DFT results

[LDA] calcium gallium hafnium oxide (CaGa2HfO6) in R-3, P = 3 GPa: computed minimum direct energy gap = 3.854 eV